## TiCu2Al (P2/m, #10)
DFT-HSE06 results
electronic density of states near the Fermi level (within about 0.2 eV): 0.519 states/eV per atom
mean Fermi velocity ⟨vF⟩: 4.157 10⁵ m/s

## HfPd6In (P4/mmm, #123)
HISS results
electronic density of states near the Fermi level (within about 0.2 eV): 0.133 states/eV per atom

## MgSc3Ag2 (P4/mmm)
DFT-PBEsol results
electronic density of states near the Fermi level (within about 0.2 eV): 1.020 states/eV per atom

## La2PdCuGe2 (P-6m2, #187), ε_[1-100] = +2.4%, uniaxial
r²SCAN+SOC results
electronic density of states near the Fermi level (within about 0.2 eV): 0.555 states/eV per atom
strain-induced change in total energy: 4.461 meV/atom
stress along the uniaxial loading direction (positive for tension): 2.538 GPa